Relaxed structures from a DFT study of Ru(dmbd)(CO)3 adsorbed on Ru(10-15) precovered with 1.2 dmbd per nm²

They can include metastable forms and reference structures, such as a clean host or a free molecule. Learned potentials proposed many of the starting structures, and made any amorphous part.

A slab (C21H30O3Ru101), relaxed in rev-vdW-DF2 with the first 50 atoms held:
155
Lattice="14.2115 0 0 -6.4626 11.9131 0 0 0 32.5" pbc="T T F"
Ru 7.378 0.919 6
Ru 6.086 3.301 6
Ru 4.793 5.684 6
Ru 3.501 8.067 6
Ru 2.208 10.449 6
Ru 0.273 0.148 6.134
Ru -1.02 2.53 6.134
Ru -2.312 4.913 6.134
Ru -3.605 7.296 6.134
Ru -4.897 9.678 6.134
Ru 4.793 1.058 6.803
Ru 3.501 3.441 6.803
Ru 2.208 5.824 6.803
Ru 0.916 8.206 6.803
Ru -0.377 10.589 6.803
Ru 11.899 0.287 6.937
Ru 10.607 2.67 6.937
Ru 9.314 5.053 6.937
Ru 8.022 7.435 6.937
Ru 6.729 9.818 6.937
Ru 2.208 1.198 7.607
Ru 0.916 3.581 7.607
Ru -0.377 5.963 7.607
Ru -1.669 8.346 7.607
Ru -2.962 10.729 7.607
Ru 9.314 0.427 7.741
Ru 8.022 2.81 7.741
Ru 6.729 5.192 7.741
Ru 5.437 7.575 7.741
Ru 4.144 9.957 7.741
Ru -0.377 1.338 8.411
Ru -1.669 3.72 8.411
Ru -2.962 6.103 8.411
Ru -4.254 8.485 8.411
Ru -5.547 10.868 8.411
Ru 6.729 0.567 8.544
Ru 5.437 2.949 8.544
Ru 4.144 5.332 8.544
Ru 2.852 7.714 8.544
Ru 1.559 10.097 8.544
Ru 11.25 1.477 9.214
Ru 9.957 3.86 9.214
Ru 8.665 6.242 9.214
Ru 7.372 8.625 9.214
Ru 6.08 11.008 9.214
Ru 4.144 0.706 9.348
Ru 2.852 3.089 9.348
Ru 1.559 5.471 9.348
Ru 0.267 7.854 9.348
Ru -1.026 10.237 9.348
Ru 8.676 1.621 10.015
Ru 7.381 4.002 10.021
Ru 6.086 6.385 10.024
Ru 4.789 8.776 10.018
Ru 3.504 11.156 10.013
Ru 1.561 0.848 10.116
Ru 0.27 3.233 10.114
Ru -1.016 5.619 10.118
Ru -2.309 8 10.118
Ru -3.608 10.38 10.115
Ru 6.073 1.757 10.795
Ru 4.779 4.146 10.777
Ru 3.494 6.527 10.768
Ru 2.206 8.904 10.794
Ru 0.91 11.289 10.794
Ru 13.176 0.971 10.95
Ru 11.876 3.367 10.941
Ru 10.587 5.743 10.946
Ru 9.304 8.117 10.94
Ru 8.006 10.504 10.92
Ru 3.469 1.87 11.616
Ru 2.179 4.269 11.628
Ru 10.59 1.119 11.748
Ru 9.284 3.501 11.749
Ru 7.99 5.877 11.731
Ru 0.907 6.644 11.654
Ru 6.699 8.26 11.706
Ru -0.403 9.031 11.66
Ru 5.427 10.646 11.726
Ru -1.693 11.423 11.654
Ru 0.876 2.026 12.328
Ru -0.418 4.405 12.333
Ru -1.716 6.788 12.34
Ru -2.973 9.181 12.319
Ru -4.296 11.566 12.326
Ru 7.962 1.247 12.475
Ru 6.698 3.634 12.459
Ru 5.382 6.016 12.466
Ru 4.085 8.397 12.476
Ru 2.8 10.777 12.472
Ru 12.576 2.222 13.092
Ru 11.299 4.591 13.092
Ru 10.023 6.983 13.124
Ru 8.707 9.33 13.143
Ru 7.449 11.746 13.146
Ru 1.603 8.602 13.23
Ru 0.316 10.964 13.231
Ru 5.491 1.398 13.269
Ru 4.15 3.782 13.287
Ru 2.864 6.186 13.296
H 6.324 8.448 14.828
C 8.995 8.107 15.005
C 4.643 2.637 15.14
H 1.957 3.051 15.139
H 5.465 9.968 15.089
H 8.123 7.482 15.215
C 8.918 9.542 15.249
C 7.616 10.198 15.182
C 4.614 4.081 15.339
C 3.327 4.769 15.344
H 5.974 5.79 15.26
H 9.95 7.646 15.338
C 7.473 11.633 15.293
H 3.78 2.037 15.447
H 5.611 2.165 15.418
H 6.769 4.215 15.429
H 1.168 4.602 15.429
C 3.239 6.214 15.418
C 6.349 9.39 15.394
H -3.983 11.286 15.354
H -3.158 9.726 15.502
H 12.972 0.072 15.682
H 0.573 0.307 15.656
C 2.057 4.005 15.677
C 5.884 4.797 15.731
H 4.138 6.785 15.664
C -4.076 10.27 15.769
H 2.337 6.61 15.9
H 6.257 9.153 16.471
H 2.042 3.792 16.762
H 5.917 4.937 16.828
H -4.128 10.35 16.871
O -4.871 10.203 19.703
O 3.888 2.354 19.944
C -4.293 10.855 20.458
H -0.731 11.166 20.457
C 3.612 1.456 20.616
H -1.514 9.761 21.327
C -1.342 10.838 21.301
H 6.631 1.1 21.677
Ru -3.258 11.858 21.726
C -1.201 11.586 22.525
C 1.782 0.862 22.627
C 6.315 0.737 22.664
H -2.815 9.342 22.767
H 7.205 0.311 23.156
O 0.934 1.395 23.203
H 5.983 1.597 23.259
C -3.119 10.27 23.255
C -2.143 11.286 23.56
H -3.931 10.143 23.975
H 4.604 1.145 24.803
C 4.301 0.093 24.88
H 3.299 0.053 25.327
H -1.469 11.509 25.58
